Simulation summary

Task: estimate the r2SCAN+rVV10 result for CaYb(CN2)I2 in Cm, monoclinic.
Answer: electron effective mass m* 0.82 mₑ